crystal & space group & method & result \\
\hline
NdY2In3Se6 & C2/m & r2SCAN+rVV10 shifted to the HSE06 gap & zero-frequency electronic refractive index 2.91; high-frequency dielectric constant ε$_{∞}$ 8.47; refractive index at 589 nm 3.41; long-wavelength birefringence 0.165; Δn at 589 nm 0.410; lowest photon energy with direct absorption coefficient α$_{dir}$ ≥ 1 μm⁻¹ 2.11 eV \\
Na$_{3}$NbO$_{4}$ & C2/m & r2SCAN shifted to the HSE06 gap & zero-frequency electronic refractive index 1.85; high-frequency dielectric constant ε$_{∞}$ 3.41; refractive index at 589 nm 1.88; long-wavelength birefringence 0.010; Δn at 589 nm 0.012; reciprocal dispersive power 33 \\
CaIn$_{2}$Se$_{4}$ & Cmcm & r2SCAN+rVV10 shifted to the HSE06 gap & zero-frequency electronic refractive index 3.01; high-frequency dielectric constant ε$_{∞}$ 9.08; refractive index at 589 nm 3.30; long-wavelength birefringence 0.195; Δn at 589 nm 0.502; lowest photon energy with direct absorption coefficient α$_{dir}$ ≥ 1 μm⁻¹ 1.23 eV \\
C₉H₆EuN₃O₇ & No. 2 & r2SCAN+rVV10 shifted to the HSE06 gap & zero-frequency electronic refractive index 1.86; high-frequency dielectric constant ε$_{∞}$ 3.47; refractive index at 589 nm 2.06; long-wavelength birefringence 0.484; Δn at 589 nm 0.499; lowest photon energy with direct absorption coefficient α$_{dir}$ ≥ 1 μm⁻¹ 1.94 eV \\
Eu$_{2}$BN$_{2}$Br & R$\bar{3}$m & r2SCAN shifted to the HSE06 gap & zero-frequency electronic refractive index 2.16; high-frequency dielectric constant ε$_{∞}$ 4.66; refractive index at 589 nm 2.40; long-wavelength birefringence 0.072; Δn at 589 nm 0.178; lowest photon energy with direct absorption coefficient α$_{dir}$ ≥ 1 μm⁻¹ 1.84 eV \\
ordered Ba$_{0.5}$Sr$_{0.5}$Te & P4/mmm & r2SCAN shifted to the HSE06 gap with spin–orbit coupling & zero-frequency electronic refractive index 2.33; high-frequency dielectric constant ε$_{∞}$ 5.44; refractive index at 589 nm 2.54; long-wavelength birefringence 0.001; Δn at 589 nm 0.007; lowest photon energy with direct absorption coefficient α$_{dir}$ ≥ 1 μm⁻¹ 2.53 eV \\
Pb$_{2}$YSbO$_{6}$ & Fm$\bar{3}$m & r2SCAN shifted to the HSE06 gap with spin–orbit coupling & zero-frequency electronic refractive index 2.35; high-frequency dielectric constant ε$_{∞}$ 5.51; refractive index at 589 nm 2.47; reciprocal dispersive power 14; lowest photon energy with direct absorption coefficient α$_{dir}$ ≥ 1 μm⁻¹ 3.25 eV; calculated onset energy in excess of the band gap E$_{g}$ 0.01 eV \\
pyrochlore Eu$_{2}$Ti$_{2}$O$_{7}$ & - & r2SCAN shifted to the HSE06 gap & zero-frequency electronic refractive index 2.18; high-frequency dielectric constant ε$_{∞}$ 4.74; refractive index at 589 nm 2.25; reciprocal dispersive power 20; lowest photon energy with direct absorption coefficient α$_{dir}$ ≥ 1 μm⁻¹ 3.34 eV; calculated onset energy in excess of the band gap E$_{g}$ 0.20 eV \\
TaV$_{2}$O$_{6}$ & Amm2 & r2SCAN+U shifted to the HSE06 gap & zero-frequency electronic refractive index 2.70; high-frequency dielectric constant ε$_{∞}$ 7.31; refractive index at 589 nm 2.45; long-wavelength birefringence 0.237; Δn at 589 nm 0.699; lowest photon energy with direct absorption coefficient α$_{dir}$ ≥ 1 μm⁻¹ 1.58 eV \\
ZnIn2SeS3 & P1 & r2SCAN+rVV10 shifted to the HSE06 gap & zero-frequency electronic refractive index 2.43; high-frequency dielectric constant ε$_{∞}$ 5.90; refractive index at 589 nm 2.61; long-wavelength birefringence 0.033; Δn at 589 nm 0.057; lowest photon energy with direct absorption coefficient α$_{dir}$ ≥ 1 μm⁻¹ 2.47 eV \\
tetragonal SrZrO$_{3}$ & - & r2SCAN shifted to the HSE06 gap & zero-frequency electronic refractive index 1.98; high-frequency dielectric constant ε$_{∞}$ 3.94; refractive index at 589 nm 2.02; long-wavelength birefringence 0.019; Δn at 589 nm 0.020; reciprocal dispersive power 38 \\
CsPd$_{2}$S$_{3}$ & R$\bar{3}$m & r2SCAN+rVV10 shifted to the HSE06 gap & zero-frequency electronic refractive index 2.87; high-frequency dielectric constant ε$_{∞}$ 8.21; refractive index at 589 nm 4.04; long-wavelength birefringence 0.597; Δn at 589 nm 1.704; lowest photon energy with direct absorption coefficient α$_{dir}$ ≥ 1 μm⁻¹ 1.84 eV \\
Ba(OH)F & Pmn21 & r2SCAN shifted to the HSE06 gap & zero-frequency electronic refractive index 1.54; high-frequency dielectric constant ε$_{∞}$ 2.37; refractive index at 589 nm 1.55; long-wavelength birefringence 0.017; Δn at 589 nm 0.020; reciprocal dispersive power 62 \\
Rb2AgGaF6 & Fm-3m & r2SCAN shifted to the HSE06 gap & zero-frequency electronic refractive index 1.51; high-frequency dielectric constant ε$_{∞}$ 2.27; refractive index at 589 nm 1.52; reciprocal dispersive power 77; lowest photon energy with direct absorption coefficient α$_{dir}$ ≥ 1 μm⁻¹ 5.61 eV; calculated onset energy in excess of the band gap E$_{g}$ 1.10 eV \\
CuIn$_{5}$Te$_{8}$ & C2 & r2SCAN+rVV10 shifted to the HSE06 gap & zero-frequency electronic refractive index 3.08; high-frequency dielectric constant ε$_{∞}$ 9.50; refractive index at 589 nm 3.85; long-wavelength birefringence 0.073; Δn at 589 nm 0.080; lowest photon energy with direct absorption coefficient α$_{dir}$ ≥ 1 μm⁻¹ 1.53 eV \\
GaVBr$_{4}$ & C2/m & r2SCAN+U+rVV10 shifted to the HSE06 gap & zero-frequency electronic refractive index 2.21; high-frequency dielectric constant ε$_{∞}$ 4.89; refractive index at 589 nm 2.51; long-wavelength birefringence 0.123; Δn at 589 nm 0.503; lowest photon energy with direct absorption coefficient α$_{dir}$ ≥ 1 μm⁻¹ 1.14 eV \\